{"compound": "clean MgO(100) slab", "system": "surface Mg atom (bonded to 5 O, and to O of the adsorbate; level with the adsorbate-free surface's top heavy atom) beside intact adsorbed H2O, coverage 0.71 per nm²", "method": "r2SCAN+rVV10", "shortest bond length Mg-O [Å]": 2.06, "longest bond length Mg-O [Å]": 2.20, "bond length Mg-O (to the adsorbate) [Å]": 2.19}